W2TiMoTe8 (Pmm2), In substituting for Ti, 1 in 4 / optB88-vdW (remark: doubtful: it includes the strain energy of another functional's geometry) / substitution energy E_sub: 2.9 eV
InAlSe2 (I4/mcm), (100) surface, 4.1 Å film / DFT (PBEsol) (remark: doubtful) / vacuum work function: 5.1 eV
Nb₂TaHfS₈ (#12), 2D form, number of layers: 1 / rVV10 / DOS near EF (about ±0.2 eV): 0.394 states/eV per atom
AgBF₅ (#85) / SCAN / DOS near EF (about ±0.4 eV): 0.100 states/eV per atom
BaLaNO (Pmc21), neutral La vacancy, 32-atom cell / vdW-DF-C09 / total magnetization of the cell: 3 Bohr magnetons / largest on-site spin moment: 0.546 Bohr magnetons
SrH2S2 (P-3m1), sheet, 2 layers / DFT (LDA) / EA: 1.8 eV
CoCl3 (R-3), sheet, 1 layer / HSE06+BSE / binding energy Eb of the lowest-energy direct exciton: 1.891 eV / lowest bright exciton energy: 2.393 eV
(100) AuKO₂ surface (#63), 8.7 Å thick layer / DFT (r2SCAN) / surface energy: 0.2 J/m2
(100) Hg₅Mn₂ surface (#127), 4.9 Å thick layer / r²SCAN+rVV10 / magnetic moment per atom: 1.3 Bohr magnetons per atom
MgPbSSe (P2/m) / DFT (r2SCAN) / compression modulus: 63 GPa
CaSc4Se5 (C2/m) / DFT (LDA) / DOS near EF (about ±0.4 eV): 0.485 states/eV per atom
ZnMn₂C (#194) / DFT (PBEsol) / volume per atom: 11 Å³/atom
ZrTiO4 (C2/m) / DFT (r2SCAN) / heat of formation: -3.5 eV per atom; vs lab value: ZrTiO4 (Pbcn): formation enthalpy = -2024.1 kJ/mol (298 K)
(110) Ni₄Fe₅Mn surface (#99), 6.9 Å thick layer / hybrid DFT (HSE06) / vacuum work function: 4.3 eV
(112̄0) TlGdSe₂ surface (#166), 4.1 Å thick layer / DFT (r2SCAN) / EA: 3.0 eV
Al₄RuNbTi₂ (#47), tungsten on the niobium site (WNb), 1/4 substitution / DFT (PBEsol) / DOS near EF (about ±0.4 eV): 0.639 states/eV per atom
Ga₄In₄As₃Sb₅ (#25), tin on the antimony site (SnSb) (site 2 of 5), 1/10 substitution / hybrid DFT (HSE06) / theoretical energy separation between the highest filled and lowest empty states: 0.000 eV
SnCd₂SiAs₄ (#82), gallium on the tin site (GaSn), 1/4 substitution / hybrid DFT (HSE06) (remark: doubtful: it includes the strain energy of another functional's geometry) / substitution energy E_sub: 0.3 eV
Zn₇MgO₈ (#121), neutral zinc vacancy defect (VZn) (site 2 of 3), pure-element reservoirs, 32-atom supercell / r²SCAN+D3(BJ)-ATM / formation enthalpy: 6.1 eV
Sn₂Al₃PtCa₃, film with its surfaces parallel to the (101̄0) planes, thickness ≈ 12 Å, indices referred to the ordered cell, Sr substituted for the outermost Ca / mBEEF / theoretical energy gap: 0.0 eV
(111) Cu₂P surface (#225), 12.5 Å thick layer / hybrid DFT (HSE06) (remark: doubtful: it includes the strain energy of another functional's geometry) / surface energy: 0.7 J/m2
(110) Sn₃Se₄ surface (#12), 7.6 Å thick layer / hybrid DFT (HSE06) / ionization potential (IP): 5.4 eV
(110) Pt₃RhNb₄ surface (#123), 5.9 Å thick layer / DFT (r2SCAN) / surface energy: 2.5 J/m2
SrPdZnGa (R3m), neutral Pd-on-Ga antisite, 32-atom cell / DFT (r2SCAN) / average outward movement of the atoms coordinating the defect site: -0.016 Å / max. displacement of host atoms: 0.226 Å